compound, space group, case, measured, functional, remark, formation energy per atom [eV/atom]
rhombohedral MgSn2As2, R-3m, -, -, rVV10, -, -0.22
hexagonal Cr4AuGaC2, P-6m2, -, -, HSE06, doubtful: it includes the strain energy of another functional's geometry, 0.50
rhombohedral In4PAs3, R-3m, -, -, LDA, doubtful: it includes the strain energy of another functional's geometry, -0.08
Li2TeS3, P21/c, -, -, r²SCAN, doubtful: it includes the strain energy of another functional's geometry, -0.81
half-Heusler ZrIrAs, -, -, -, r2SCAN+SOC, doubtful: it includes the strain energy of another functional's geometry, -1.06
hexagonal Hf2NbB6, P6/mmm, -, -, HSE06, -, -1.01
orthorhombic Mg2BiPO6, Cmcm, -, -, SOGGA11, -, -1.99
hexagonal SrCuSb, P63/mmc, -, -, PET-OMat-S (machine-learned potential), -, -0.69
tetragonal SrLa2S2F4, I4/mmm, -, -, r2SCAN+SOC, -, -3.73
tetragonal YTaGe, P4/nmm, -, -, PBEsol, -, -0.65
monoclinic LaCoB2, Cc, -, -, PBEsol, -, -0.21
tetragonal Ag8Sb, I4/mmm, -, -, r2SCAN+SOC, doubtful: it includes the strain energy of another functional's geometry, 0.03
tetragonal KInTe2, I-42d, -, -, HSE06, -, -0.80
rhombohedral Cs3Ag3P2, R-3m, -, -, HSE06, -, -0.36
hexagonal Rh2Al5, P63/mmc, -, -, SevenNet-0 (machine-learned potential), -, -0.76
Zr4NiGa, P4/mcc, -, -, LDA, doubtful: it includes the strain energy of another functional's geometry, -0.38
tetragonal magnesium cyanamide (MgCN2), I-42d, -, MgCN2 (R-3m): formation enthalpy = -61 kcal/mol (298 K), PET-OMat-S (machine-learned potential), -, -0.64
monoclinic Na4H4Cl5F3, Cm, -, -, LDA, doubtful: it includes the strain energy of another functional's geometry, -1.72
Ta4Pt5, I4/mmm, -, -, vdW-DF3-opt1, doubtful: it includes the strain energy of another functional's geometry, -0.52
ZrSn3O8, I-42m, -, -, LDA, doubtful: it includes the strain energy of another functional's geometry, -2.36
rhombohedral CaHfN2, R-3m, -, -, r²SCAN, -, -1.82
Ti2Si5C7, R3m, -, -, LDA, doubtful: it includes the strain energy of another functional's geometry, -0.16
In2Ga2Se5Te, Cm, "sheet, 1 layer", -, r2SCAN+D3(BJ), -, -0.53
CaH2PbO2Br2, Cm, -, -, PBEsol, -, -1.61
monoclinic FeRuRh8Ni2, Cm, -, -, MS-PBEl, doubtful: it includes the strain energy of another functional's geometry, 0.04
cubic HfIrCoIn, F-43m, -, -, PBEsol, -, -0.47
monoclinic barium iridate (BaIrO3), C2/c, -, -, vdW-DF2, doubtful: it includes the strain energy of another functional's geometry, -1.91
tetragonal Ca6GaAl, I4/mmm, -, -, LDA, doubtful: it includes the strain energy of another functional's geometry, -0.17
tetragonal CuAu3In8, P422, -, -, r²SCAN, -, -0.15
AgSnBi, R-3m, -, -, PBEsol, -, 0.06
tetragonal Ca3ZnTa4N4O8, P-42m, -, -, PBEsol, -, -2.17
tetragonal ZrAu2Al2, P4/nmm, -, -, HSE06, doubtful: it includes the strain energy of another functional's geometry, -0.53